DFT results

We ran PBEsol on MnFe2Ni3 intermetallic (Pmmm) (-1.2% biaxial strain in the (100) plane) and found that its magnetic moment is 1.32 μB per atom.
When hafnium tantalum titanium oxide (HfTa2TiO8) (Cmmm) is calculated with HSE06, the magnetic moment is 0.17 μB per atom.
When strontium nickel aluminum oxide (Sr2NiAlO5) (Ima2) is calculated with PBE+U, the magnetic moment is 0.11 μB per atom.
When NaMnAsO4 (Pnma) is calculated with PBE+U, the magnetic moment is 0.00 μB per atom.
We ran PW91 on FeCo3 (P4/mmm) (+1% biaxial strain in the (100) plane) and found that its magnetic moment is 1.89 μB per atom.
When manganese copper telluride (MnCuTe2) (P-3m1) (+4.5% shear strain between [11-20] and [0001]) is calculated with PBEsol, the magnetic moment is 0.99 μB per atom.
We ran r2SCAN on cesium nickel zinc fluoride (Cs4Ni3ZnF12) (R-3m) and found that its magnetic moment is 0.30 μB per atom.
We ran PBE on Ag2NiO2 (R-3m) and found that its magnetic moment is 0.13 μB per atom.